Q: What does MS1 give for the (10-10) surface plane of Au1 Ba6 Ni1 (space group P-31c, No. 163) (d_slab = 13.3 Å) (remark: doubtful: it includes the strain energy of another functional's geometry)?
A: The E_surf is 0.3 J/m².

Q: What does DFT-r2SCAN give for the (11-20) surface plane of Au1 C1 Mn2 (space group R-3m, No. 166) (d_slab = 8.6 Å) (remark: doubtful)?
A: The workfunction is 4.3 eV.

Q: What does HSEsol give for the (110) surface plane of Ag2 Ca1 In1 (space group Fm-3m, No. 225) (d_slab = 7.3 Å)?
A: The workfunction is 3.6 eV.

Task: estimate the DFT-PBEsol result for the (100) surface plane of ordered AlP₀.₅As₀.₅ (space group Pca2₁, No. 29) (d_slab = 3.4 Å).
Answer: electron affinity χ 3.9 eV

Q: What does DFT-PBEsol give for Co6 Cr1 Ge3 Mn2 (space group C2/m, No. 12)?
A: The ΔH_f is -0.2 eV/atom.

Q: What does DFT-HSE06 give for a neutral Nb-on-Mo antisite (site 3 of 3) in NbMo11Al4 (space group I-42m) (32-atom cell) (remark: doubtful: the average over energy may be far from the value at the Fermi level itself, and can even change the other way)?
A: The density of states within about 0.4 eV of the Fermi energy is 0.295 states/eV per atom.

Task: estimate the DFT-r2SCAN result for the neutral Zn vacancy (V_Zn) (site 1 of 3) in Au3 La2 Rh1 Zn4 (space group P-4m2, No. 115) (vs. pure elements, 30 atoms/cell).
Answer: E_form 1.0 eV

Q: What does DFT (LDA) give for the (010) surface plane of Cu1 Sn1 Zr1 (space group Pnma, No. 62) (d_slab = 8.6 Å)?
A: The workfunction is 4.2 eV.

Q: What does r²SCAN+SOC give for the (10-10) surface plane of Pt2 Sc3 Sn3 (space group P-62m, No. 189) (d_slab = 12.8 Å)?
A: The calculated E_gap is 0.0 eV.

Task: estimate the DFT-r2SCAN result for the neutral Sc vacancy (V_Sc) in In8 Ni1 Sc2 (space group P4/mmm, No. 123) (33 atoms/cell).
Answer: density of states within about 0.4 eV of the Fermi energy 0.386 states/eV per atom

Q: What does DFT-r2SCAN give for the (010) surface plane of O6 Ti2 V1 (space group Pnnm, No. 58) (d_slab = 9.9 Å)?
A: The largest atomic spin magnetic moment is 0.766 μ_B.

Task: estimate the DFT-PBEsol result for Ag2 Au2 K4 S3 Se1 (space group Imm2, No. 44).
Answer: bulk elastic modulus 38 GPa

Q: What does SevenNet-l3i5 (machine-learned potential) give for ordered Mg₀.₄Cd₀.₆S (space group R-3m, No. 166)?
A: The ΔH_f is -0.9 eV/atom.

Task: estimate the DFT (LDA) result for the (11-20) surface plane of Ca1 Ge1 Zn1 (space group P-6m2, No. 187) (d_slab = 8.4 Å).
Answer: density of states within about 0.2 eV of the Fermi energy 0.187 states/eV per atom

Q: What does HISS give for the (100) surface of MgHg2Te3 (space group Cmc21) (6.9 Å film)?
A: The IP is 6.2 eV.

Task: estimate the DFT-HSE06 result for Sb replacing Ca (Sb_Ca) in Ca1 Cu3 O4 (space group Cmmm, No. 65) (site fraction 1/4) (remark: doubtful: it includes the strain energy of another functional's geometry).
Answer: ΔE_sub 5.9 eV

Q: What does DFT-PBEsol give for the (11-20) surface plane of Hf1 P2 Pd2 (space group P-3m1, No. 164) (d_slab = 5.8 Å)?
A: The calculated E_gap is 0.0 eV.

Q: What does DFT-PBEsol give for the (001) surface plane of In1 La8 Mg2 (space group C2/m, No. 12) (d_slab = 7.6 Å)?
A: The density of states within about 0.2 eV of the Fermi energy is 1.346 states/eV per atom.

Q: What does DFT-r2SCAN give for Ge1 Si5 (space group P-6m2, No. 187)?
A: The cell length a is 3.858 Å and the c is 19.13 Å.

As measured, HfO2 (phase not stated) has a density of 10.108 g/cm³ (X-ray diffraction).
Task: estimate the DFT-HSE06 result for HfO2 (space group Pca21).
Answer: cell length a 5.245 Å, unit-cell edge length b 5.034 Å, c 5.061 Å, ρ_calc 10.46 g/cm3, average nearest-neighbor distance ⟨d_NN⟩ 2.062 Å and minimum interatomic distance 2.035 Å

Task: estimate the AM05 result for the (010) surface plane of Cd4 Hg1 S4 Se1 (space group Cm, No. 8) (d_slab = 6.2 Å).
Answer: electron affinity χ 3.9 eV

Q: What does DFT-HSE06 give for the (101) surface plane of Ba2 Bi1 Cu3 O6 (space group P4/mmm, No. 123) (d_slab = 7.3 Å)?
A: The density of states within about 0.2 eV of the Fermi energy is 0.333 states/eV per atom.

Q: What does optB86b-vdW+SOC give for a thin film exposing the (100) face of Al1 Mn1 (film thickness ~8 Å, plane indexed on the ordered lattice)?
A: The workfunction is 4.8 eV.

Q: What does DFT (LDA) give for Fe4 Mn2 Ni3 Pt3 (space group P4mm, No. 99)?
A: The density of states within about 0.4 eV of the Fermi energy is 1.054 states/eV per atom and the spin polarization ratio near the Fermi energy is -23.53 %.

Q: What does HSEsol give for the neutral Nb vacancy (V_Nb) (next to 12 Co, 1 Mo and 3 Nb) in Co8 Mo1 Nb3 (space group P3m1, No. 156) (36 atoms/cell)?
A: The density of states within about 0.4 eV of the Fermi energy is 0.530 states/eV per atom, the spin polarization ratio near the Fermi energy is -7.76 %, the M_tot per cell is 51.78 μ_B and the largest atomic spin magnetic moment is 2.170 μ_B.

Q: What does DFT-r2SCAN give for a neutral H interstitial defect (Hᵢ) in As1 Mn1 Ru2 (space group P4/mmm, No. 123) (32 atoms/cell) (remark: doubtful: two programs disagree under PBEsol)?
A: The largest atomic spin magnetic moment is 3.650 μ_B.

Q: What does vdW-DF-C09 give for a neutral S vacancy (next to 1 Hg and 3 Zn) in HgZn2S2Se (space group R3m) (24-atom cell, from the pure elements) (remark: doubtful: it includes the strain energy of another functional's geometry)?
A: The E_form is 2.9 eV.

Q: What does PBEsol+DMFT give for Ca1 Co4 Cu3 O12 (space group Im-3, No. 204)?
A: The maximum long-time d-shell magnetic moment in the paramagnetic phase is 0.580 μ_B and the max. instantaneous d moment is 1.467 μ_B.

Task: estimate the DFT-r2SCAN result for a neutral Si-on-Cu antisite in Cu2HgSiS2Se2 (space group C2) (32-atom cell, from the pure elements).
Answer: E_form 2.7 eV

Task: estimate the mBEEF result for the (11-20) surface plane of Hf1 N4 Nb1 Ta2 (space group P3m1, No. 156) (d_slab = 4.5 Å).
Answer: density of states within about 0.2 eV of the Fermi energy 0.582 states/eV per atom

Task: estimate the DFT-PBEsol result for the (100) surface plane of Al4 Cu3 Ir4 Mo1 (space group C2, No. 5) (d_slab = 8.1 Å).
Answer: E_surf 2.4 J/m²

Task: estimate the DFT-r2SCAN result for Ti3VN2 (space group Imma).
Answer: ρ_calc 5.193 g/cm3, average nearest-neighbor distance ⟨d_NN⟩ 2.030 Å, cell length a 5.976 Å, unit-cell edge length b 6.995 Å, c 6.810 Å and average distance d_avg from Ti to the 3 nearest atoms 2.062 Å